DFT results

| compound | system | theory | remark | ΔE_seg, most stable site, referenced to the like site in bulk NiAl (negative for binding) [eV] |
|---|---|---|---|---|
| P substituting for Al at the Σ3 (112)[1-10] symmetric tilt grain boundary in CsCl-type NiAl | 1.24 solute atoms per nm² | r²SCAN | not checked against measurements | -0.39 |